Calculated properties

Within HSE, a (11-20)-oriented NiCo3 surface (space group R-3m) (4.9 Å film) (remark: doubtful: it includes the strain energy of another functional's geometry) is found to have a surface energy γ of 2.0 J/m². a (100)-oriented Co5Ir4 surface (space group I4/mmm) (7.7 Å film) was studied in GGA-PBEsol, where its surface energy γ equals 3.3 J/m². Within r2SCAN+rVV10, a (10-10)-oriented Ni3Ba surface (space group R-3m) (11.7 Å film) is found to have a surface energy γ of 1.7 J/m². Within HISS, a (001)-oriented CrTa2 surface (space group I4/mmm) (4.8 Å film) (remark: doubtful: it includes the strain energy of another functional's geometry) is found to have a surface energy γ of 2.8 J/m².